Computed values

When rhombohedral Zr3HfO8 (space group R-3m, no. 166) is calculated with PBEsol, the a-axis length is 3.575 Å, the unit-cell edge length c is 35.02 Å, the ρ_calc is 7.456 g/cm3, the mean nearest-neighbour distance is 2.183 Å, the min. Zr–1NN distance is 2.191 Å and the d_max from Zr to its first coordination shell is 2.200 Å.
We ran r²SCAN on trigonal TaW3S4Se4 (space group P3m1, no. 156) (-1.5% uniaxial strain along [1-100], other dimensions held) and found that its electronic density of states near the Fermi level (within about 0.4 eV) is 0.186 states/eV per atom.
We ran PBEsol on TaIrO4 (space group P21/c) (on the lattice of TaNbO4) and found that its mean nearest-neighbour distance is 2.002 Å and its mean bond length between the Ir site and its 6 nearest neighbours is 2.066 Å.
When rhombohedral Cd3Hg2S4Se (space group R3m, no. 160) is calculated with Stillinger-Weber (force field), the elastic stiffness coefficient c44 is 28.42 GPa, the Poisson's ratio (Hill) is 0.281, the aggregate compressional wave velocity V_P is 4.110 km s⁻¹, the v_t (polycrystal) is 2.268 km s⁻¹ and the Θ_D (elastic) is 255.7 K.
We ran PBE on HfZrSe4 (space group I41/a) and found that its ΔH_f is -1.06 eV per atom.
When orthorhombic SnSi4C5 (space group Imm2, no. 44) is calculated with MACE-MPA-0 (machine-learned potential), the ΔH_f is -0.02 eV per atom.
When cubic RuSi2 (space group Fm-3m, no. 225) is calculated with LDA (remark: without LO-TO splitting), the maximum zone-center phonon frequency (no LO-TO splitting) is 270 cm-1.
When a sheet of CdCl2 (-0.8% biaxial strain in its plane) is calculated with LAK, the valence band maximum below the vacuum level is 8.56 eV.
When Ba2BiSbO6 (space group R-3) is calculated with HSE06@PBE, the calculated energy band gap is 2.94 eV.
We ran PBE on orthorhombic W2GeSi3 (space group Amm2, no. 38) (remark: doubtful) and found that its electronic density of states near the Fermi level (within about 0.2 eV) is 0.114 states/eV per atom.
When orthorhombic Mg3Zn2S5 (space group Immm, no. 71) (-3% uniaxial strain along [010], other dimensions held) is calculated with PBE, the direction-averaged hole mass m_h (harmonic mean) is 0.685 m_0, the E_strained − E_unstrained is 7.678 meV per atom and the uniaxial stress (+ tensile, − compressive) is -4.992 GPa.
When a 2D sheet of GeSSe is calculated with HSE06 (remark: doubtful), the conduction band minimum below the vacuum level is 5.72 eV.